Simulation summary

When the (11-20) surface of CoRu (space group R-3m) (9.0 Å film) is calculated with LDA, the density of states within about 0.2 eV of the Fermi energy is 1.641 states/eV per atom, the spin polarization near the Fermi level is -5.71 % and the maximum spin magnetic moment on a single atom is 1.309 μ_B. When a (111)-oriented film of Fe (thickness ≈ 8 Å, Co substituted for the outermost Fe) is calculated with PBE, the density of states within about 0.2 eV of the Fermi energy is 1.653 states/eV per atom, the spin polarization near the Fermi level is -17.94 % and the maximum spin magnetic moment on a single atom is 1.651 μ_B. We ran LDA on rock-salt ZrN(110) surface (slab thickness = 6.4 Å) and found that its density of states within about 0.2 eV of the Fermi energy is 0.433 states/eV per atom. We ran PBEsol on orthorhombic Mo$_2$GeSi$_3$(010) surface (space group #38) (slab thickness = 6.8 Å) and found that its density of states within about 0.2 eV of the Fermi energy is 0.635 states/eV per atom. When rhombohedral V$_2$O$_3$(0001) surface (slab thickness = 9.6 Å) is calculated with RPBE, the density of states within about 0.2 eV of the Fermi energy is 0.504 states/eV per atom, the spin polarization near the Fermi level is 82.91 % and the maximum spin magnetic moment on a single atom is 1.725 μ_B. When the (001) surface of CdO (space group Fm-3m) (9.6 Å film) is calculated with optB86b-vdW, the density of states within about 0.2 eV of the Fermi energy is 0.066 states/eV per atom. We ran PBEsol on monoclinic NbSnS$_2$Se$_2$ (space group #6) and found that its density of states within about 0.2 eV of the Fermi energy is 0.408 states/eV per atom. When monoclinic TaSnS$_4$ (space group #10) is calculated with rev-vdW-DF2, the density of states within about 0.2 eV of the Fermi energy is 0.401 states/eV per atom. When tetragonal KNi$_2$Se$_2$ (space group #139) is calculated with PBEsol, the density of states within about 0.2 eV of the Fermi energy is 1.074 states/eV per atom. When α-W is calculated with r2SCAN+rVV10, the density of states within about 0.2 eV of the Fermi energy is 0.389 states/eV per atom and the mean Fermi velocity ⟨v$_F$⟩ is 8.652 10⁵ m/s. We ran PBE on B2 NiAl and found that its density of states within about 0.2 eV of the Fermi energy is 0.411 states/eV per atom and its mean Fermi velocity ⟨v$_F$⟩ is 7.397 10⁵ m/s. We ran r2SCAN on trigonal ZrTiNbN$_3$ (space group #156) and found that its density of states within about 0.2 eV of the Fermi energy is 0.384 states/eV per atom. We ran PBE on monoclinic RuNi$_7$Si$_4$(100) surface (space group #12) (slab thickness = 15.2 Å) and found that its density of states within about 0.2 eV of the Fermi energy is 0.547 states/eV per atom. When rhombohedral Si$_2$CGe (space group #160) is calculated with PBEsol, the density of states within about 0.2 eV of the Fermi energy is 0.241 states/eV per atom and the mean Fermi velocity ⟨v$_F$⟩ is 8.319 10⁵ m/s. We ran PBEsol on rhombohedral CoFe(10$\bar{1}$0) surface (space group #166) (slab thickness = 4.3 Å) (remark: doubtful) and found that its density of states within about 0.2 eV of the Fermi energy is 1.139 states/eV per atom. When rhombohedral InGaAsSb (space group #160) is calculated with PBE, the density of states within about 0.2 eV of the Fermi energy is 0.087 states/eV per atom. We ran PBE on NaCl-type ScS(110) surface (slab thickness = 10.9 Å) and found that its density of states within about 0.2 eV of the Fermi energy is 0.478 states/eV per atom. We ran PBE on rhombohedral AgAl(11$\bar{2}$0) surface (space group #166) (slab thickness = 5.8 Å) and found that its density of states within about 0.2 eV of the Fermi energy is 0.315 states/eV per atom. When a (001)-oriented film of AuSn$_4$ (thickness ≈ 10 Å, In substituted for the outermost Sn) is calculated with PBE, the density of states within about 0.2 eV of the Fermi energy is 0.436 states/eV per atom. We ran PBE on trigonal Cd$_3$S$_2$Te (space group #164) and found that its density of states within about 0.2 eV of the Fermi energy is 0.188 states/eV per atom. When a (001) film of CoAl6 (about 13 Å thick, with Ti for the outermost Al) is calculated with PBE, the density of states within about 0.2 eV of the Fermi energy is 0.607 states/eV per atom, the spin polarization near the Fermi level is 7.65 % and the maximum spin magnetic moment on a single atom is 0.146 μ_B. When orthorhombic HfWO$_4$ (space group #65) is calculated with PBE, the density of states within about 0.2 eV of the Fermi energy is 0.726 states/eV per atom. When rhombohedral TiHfCN(11$\bar{2}$0) surface (space group #160) (slab thickness = 4.7 Å) is calculated with PBE, the density of states within about 0.2 eV of the Fermi energy is 0.346 states/eV per atom. We ran LDA on hexagonal BaMg$_2$(10$\bar{1}$0) surface (space group #194) (slab thickness = 16.8 Å) and found that its density of states within about 0.2 eV of the Fermi energy is 0.887 states/eV per atom.